Simulation summary

## RhSnS in P21/c, F on S's site
r2SCAN with HSE06 band edges results
remark: further charges may be stable
unpaired electrons (charge 0): 1
unpaired electrons (charge -1): 0.00

## IrPS in P2_13, No. 198, Br-for-S substitution (Br_{S})
r2SCAN with HSE06 band edges results
remark: further charges may be stable
unpaired electrons (charge +1): 0.00
unpaired electrons (charge 0): 1